Fr2CuAgTiSe4 (C222)
functional: HISS+SOC
volume: 30.6 Å³ per atom